We ran HISS on Ga_Si near the interface of the Si3N4-capped polar faces of Al0.25Ga0.75N (2.8 Å into the amorphous Si3N4 from interface 2, the N face, (000-1), of Al0.25Ga0.75N against Si3N4, at a site bonded to 4 N) (remark: one site in one model; involves a charge at which the stack's own anions bond to each other; not converged with the cell's size; the same calculation in HSE06 missed its lab check) and found that its transition level above valence band of Al0.25Ga0.75N (+1/-1) is 2.17 eV. We ran HSE06 on a Ga vacancy near the interface of SiO2 on the polar faces of Al0.25Ga0.75N (5.8 Å into the Al0.25Ga0.75N from interface 1, the metal face, (0001), of Al0.25Ga0.75N against SiO2, at a site bonded to 4 N) (remark: one site in one model; a metastable level; the defect moves or rebonds away from this site; includes a wider rearrangement of the stack; not converged with the cell's size; an unsure charge correction; a broken-symmetry spin state; this method missed its lab check) and found that its transition level above valence band of Al0.25Ga0.75N (+3/+1) is 1.04 eV.